We ran Boltzmann equation in PET-MAD, on a structure that the potential relaxed and DFT didn't on ScBO3 (space group R-3c) (temperature: 300) and found that its mean lattice thermal conductivity at 300 K by the Boltzmann equation in a learned potential is 16.41 W/(m K), its lattice thermal conductivity in its best direction at 300 K by the Boltzmann equation in a learned potential is 17.08 W/(m K), its lattice thermal conductivity in its worst direction at 300 K by the Boltzmann equation in a learned potential is 16.08 W/(m K), its ratio of the best direction's lattice thermal conductivity to the worst's at 300 K by the Boltzmann equation in a learned potential is 1.06, its mean lattice thermal conductivity with one isotope of each element at 300 K by the Boltzmann equation in a learned potential is 16.57 W/(m K) and its mean width of the phonons, as a share of their frequency, at 300 K by the Boltzmann equation in a learned potential is 1.20 %. When Na2Zn9Al8 (space group R-3m) is calculated with r2SCAN meta-GGA, the mean ε2 of the transitions between bands from 800 to 2500 nm is 89.4, the mean absorption of a small sphere in water from 700 to 1350 nm is 1.8 μm² per μm³ and the mean absorption of a small sphere in water from 400 to 700 nm is 5.8 μm² per μm³. When the (3-2-12) surface plane of Pb4Bi3 (space group R-3) is calculated with r2SCAN+rVV10, the surface energy is 0.5 J/m². When Sr2Mg2Cu3Zn12 (space group R-3m) is calculated with r2SCAN meta-GGA, the bulk modulus is 74 GPa.